DFT results

compound, space group, case, functional, result
Ba2MgSi2O7, P-421m, "(001) surface, ending in 2 Ba over 2 O, from the bulk band edges", r2SCAN, electron affinity χ -1.9 eV
cubic Sr2Si, Fm-3m, "(111) surface, ending in Sr over Si", r2SCAN, surface energy γ 0.5 J m-2